Computed values

With r2SCAN, we obtain for LaZrCo2 (space group P4/mmm) a mass density of 7.947 g/cm3, an avg. NN distance rNN of 2.780 Å, an a-axis length of 3.215 Å, a unit cell dimension c of 7.036 Å and a mean bond length between the La site and its 14 nearest neighbours of 3.194 Å.

With r2SCAN+D3(BJ), we obtain for W₄Se₃S₃Te₂ (space group #1) a mass density of 8.791 g/cm3, an avg. NN distance rNN of 2.491 Å, an a-axis length of 6.604 Å, a b lattice parameter of 6.605 Å, a unit cell dimension c of 6.891 Å and a S–neighbour distance averaged over the 3 closest atoms of 2.418 Å.

Calculations on Ni₃In₂Sn (space group #155) with r2SCAN yield a mass density of 8.443 g/cm3, an avg. NN distance rNN of 2.551 Å, an a-axis length of 6.871 Å, a unit cell dimension c of 15.14 Å, a Sn–neighbour distance averaged over the 6 closest atoms of 2.593 Å and an In–neighbour distance averaged over the 6 closest atoms of 2.626 Å.

Calculations on Sc₂GeMoO₈ (space group #82) with HSE06 yield a mass density of 5.094 g/cm3, an avg. NN distance rNN of 1.841 Å, an a-axis length of 4.891 Å, a unit cell dimension c of 10.54 Å and a mean bond length between the Sc site and its 8 nearest neighbours of 2.222 Å.

Calculations on Ba₃Mg₂CdO₆ (space group #5) with HSE06 yield a mass density of 5.229 g/cm3, an avg. NN distance rNN of 2.136 Å, an a-axis length of 10.49 Å, a b lattice parameter of 5.874 Å, a unit cell dimension c of 6.897 Å and a ∠(a, c) of the conventional cell of 91.52 °.

Calculations on Pb2SSe (space group P-4m2) with r2SCAN yield a mass density of 5.750 g/cm3, an avg. NN distance rNN of 2.897 Å, an a-axis length of 4.783 Å, a unit cell dimension c of 13.27 Å and a mean bond length between the Pb site and its 4 nearest neighbours of 2.911 Å.

Calculations on HfRuCoAl (space group #216) with r2SCAN yield a mass density of 10.67 g/cm3, an avg. NN distance rNN of 2.643 Å, an a-axis length of 6.105 Å and a mean bond length between the Co site and its 8 nearest neighbours of 2.643 Å.

With PBEsol, we obtain for AuCu₃ (space group #25) a mass density of 12.44 g/cm3, an avg. NN distance rNN of 2.568 Å, an a-axis length of 2.683 Å, a b lattice parameter of 4.264 Å, a unit cell dimension c of 4.523 Å and a mean bond length between the Cu site and its 12 nearest neighbours of 2.632 Å.

With r2SCAN, we obtain for ZnCdO2 (space group P-6m2) a mass density of 6.439 g/cm3, an avg. NN distance rNN of 2.128 Å, a Cd–neighbour distance averaged over the 5 closest atoms of 2.196 Å and a Zn–neighbour distance averaged over the 5 closest atoms of 2.196 Å.

With r2SCAN, we obtain for Zr₆C₂O (space group #162) a mass density of 6.424 g/cm3, an avg. NN distance rNN of 2.304 Å, an a-axis length of 5.729 Å, a unit cell dimension c of 5.341 Å and a mean bond length between the O site and its 6 nearest neighbours of 2.316 Å.

Calculations on In₂TiCl₆ (space group #12) with r2SCAN+rVV10 yield a mass density of 3.466 g/cm3, an avg. NN distance rNN of 2.474 Å, an a-axis length of 7.847 Å, a b lattice parameter of 9.074 Å, a ∠(a, c) of the conventional cell of 104.0 ° and an average distance from the Cl site to its first coordination shell of 2.346 Å.

With r2SCAN, we obtain for Mo4Al3 (space group P6/mmm) a mass density of 7.421 g/cm3, an avg. NN distance rNN of 2.552 Å, an a-axis length of 5.000 Å, a unit cell dimension c of 4.803 Å and an average distance from the Mo site to its first coordination shell of 2.915 Å.

With r2SCAN, we obtain for ZrCuIn (space group #216) a mass density of 7.510 g/cm3, an avg. NN distance rNN of 2.685 Å, an a-axis length of 6.201 Å and a mean bond length between the Cu site and its 8 nearest neighbours of 2.685 Å.

Calculations on CaPtSn (space group P4/nmm) with r2SCAN yield a mass density of 8.007 g/cm3, an avg. NN distance rNN of 2.856 Å, an a-axis length of 4.631 Å, a unit cell dimension c of 6.844 Å and a mean bond length between the Pt site and its 4 nearest neighbours of 2.731 Å.

Calculations on Hf₆Te₃Se (space group #38) with r2SCAN+D3(BJ) yield a mass density of 10.63 g/cm3, an avg. NN distance rNN of 2.859 Å, an a-axis length of 5.148 Å, a b lattice parameter of 5.147 Å, a unit cell dimension c of 18.08 Å and a Te–neighbour distance averaged over the 5 closest atoms of 2.928 Å.

With r2SCAN, we obtain for BaZn₂Si (space group #166) a mass density of 5.225 g/cm3, an avg. NN distance rNN of 2.761 Å, an a-axis length of 4.271 Å, a unit cell dimension c of 17.88 Å and a mean bond length between the Zn site and its 6 nearest neighbours of 2.690 Å.